{"formula": "Sc2O2Se", "sg": "I4/mmm", "case": "at 10 GPa", "xc": "DFT (PBEsol)", "change in cell volume [%]": -7.779}
{"formula": "TaSbCl", "sg": "P3m1", "case": "at 4 GPa", "xc": "PBE+D3(BJ)", "change in cell volume [%]": -6.231}
{"formula": "GeSb2Se2Te2", "sg": "I-4m2", "case": "external pressure of 2 GPa", "xc": "DFT (r2SCAN)", "change in cell volume [%]": -3.638}
{"formula": "Al6CuIr", "sg": "P-6m2", "case": "external pressure of 6 GPa", "xc": "DFT (PBE)", "change in cell volume [%]": -4.681}
{"formula": "ZnSiPBi", "sg": "R3m", "case": "external pressure of 2 GPa", "xc": "DFT (PBE)", "change in cell volume [%]": -3.856}
{"formula": "PbAl2SrO6", "sg": "P4/mmm", "case": "external pressure of 1.5 GPa", "xc": "DFT (r2SCAN)", "change in cell volume [%]": -0.897}
{"formula": "CaCu5-type LaNi5", "sg": "P6/mmm", "case": "at 4 GPa", "xc": "DFT (PBEsol)", "change in cell volume [%]": -2.412}
{"formula": "Cs2AuSbCl6", "sg": "P4/mmm", "case": "at 1 GPa", "xc": "DFT (PBEsol)", "change in cell volume [%]": -3.682}
{"formula": "sodium bismuth disulfide", "sg": "P4/mmm", "case": "external pressure of 1 GPa", "xc": "DFT (r2SCAN)", "change in cell volume [%]": -1.559}
{"formula": "Zn5MgO6", "sg": "R3", "case": "external pressure of 6 GPa", "xc": "DFT (PBE)", "change in cell volume [%]": -4.073}
{"formula": "ordered Si1.5Sn0.5C", "sg": "P3m1", "case": "external pressure of 2 GPa", "xc": "rev-vdW-DF2", "change in cell volume [%]": -3.871}
{"formula": "VMn3Na2O8", "sg": "R-3m", "case": "external pressure of 2 GPa", "xc": "DFT (PBEsol)", "change in cell volume [%]": -1.427}
{"formula": "GeO", "sg": "P4/nmm", "case": "at 1 GPa", "xc": "r²SCAN+rVV10", "change in cell volume [%]": -2.001}
{"formula": "ScInO3", "sg": "R3c", "case": "at 6 GPa", "xc": "DFT (PBEsol)", "change in cell volume [%]": -3.201}
{"formula": "As3Se2S", "sg": "P-3m1", "case": "external pressure of 10 GPa", "xc": "DFT (PBEsol)", "change in cell volume [%]": -11.02}
{"formula": "H4ScNF4", "sg": "I4/mcm", "case": "external pressure of 2 GPa", "xc": "r²SCAN+D3(BJ)", "change in cell volume [%]": -4.073}
{"formula": "LiNaB2O4", "sg": "I-4", "case": "external pressure of 6 GPa", "xc": "DFT (PBE)", "change in cell volume [%]": -3.695}
{"formula": "AgLaO2", "sg": "P63/mmc", "case": "external pressure of 10 GPa", "xc": "DFT (PBE)", "change in cell volume [%]": -8.658}
{"formula": "Sn4Si4C5Ge3", "sg": "P3m1", "case": "external pressure of 3 GPa", "xc": "rev-vdW-DF2", "change in cell volume [%]": -3.420}
{"formula": "Cs6CoZnCl10", "sg": "I-42m", "case": "at 3 GPa", "xc": "DFT (PBEsol)", "change in cell volume [%]": -13.59}
{"formula": "SnTi2PbO6", "sg": "P4/mmm", "case": "external pressure of 3 GPa", "xc": "DFT (r2SCAN)", "change in cell volume [%]": -1.496}
{"formula": "Ta2Al3C4", "sg": "P63/mmc", "case": "at 2.5 GPa", "xc": "DFT (r2SCAN)", "change in cell volume [%]": -1.076}
{"formula": "Al4YBN6", "sg": "P3m1", "case": "external pressure of 12 GPa", "xc": "DFT (PBE)", "change in cell volume [%]": -5.954}
{"formula": "Ni2In3", "sg": "P-3m1", "case": "at 6 GPa", "xc": "DFT (PBEsol)", "change in cell volume [%]": -4.696}